Computed values

compound	symmetry	theory	width of the energy range where the principal components of Re ε differ in sign [eV]	average imaginary part of the interband relative permittivity (800–2500 nm)
CaIn$_4$Sn	Cmcm, No. 63	r2SCAN	0.00	83
RhCu4Zn5	P4/mmm	r2SCAN	0.00	40
LaPdZn2	Cmcm	r2SCAN	0.00	34
YPdPtAl	P-3m1, No. 164	r2SCAN	0.00	36
BiO$_2$	I4$_1$/amd, No. 141	r2SCAN	0.00	4.2
Ti$_2$Pd$_2$In	P4$_2$/mnm, No. 136	r2SCAN	0.00	44
AgTe$_2$S	Cm, No. 8	r²SCAN+rVV10	0.10	24
SrSn4	Imma	r2SCAN	0.00	66
Y$_6$As$_2$TeS$_3$	C2/m, No. 12	r2SCAN	0.00	17
CaRhIn$_2$	Cmcm, No. 63	r2SCAN	0.00	29
Zr$_6$CuGa$_2$	P-62m, No. 189	r2SCAN	0.00	27
BaPt$_2$Zn	R-3m, No. 166	r2SCAN	0.00	14
TaNb9	P4/mmm	r2SCAN	0.00	9.2
Mo$_2$FeNi	P4/mmm, No. 123	r2SCAN	0.00	53
Lu$_2$Sc$_3$S$_6$	C2/m, No. 12	r2SCAN	0.00	8.9
Ba$_4$ZnGa	P4/mmm, No. 123	r²SCAN+rVV10	0.00	26
Mg$_6$In$_5$	Cmmm, No. 65	r2SCAN	0.00	54
AgCu$_5$S$_4$	Pmmn, No. 59	r2SCAN	0.00	11
YGa$_3$Al$_2$	C2/c, No. 15	r2SCAN	0.00	60
CaYCu2	Amm2	r2SCAN	0.00	45
Ca$_3$Mg$_2$Al	P4/mmm, No. 123	r2SCAN	0.00	20
PdSn2	I41/acd	r2SCAN	0.00	39
Ca$_2$MgIn$_5$	I4/mmm, No. 139	r2SCAN	0.00	61
SrYPt$_2$As$_2$	P6$_3$/mmc, No. 194	r2SCAN	0.22	18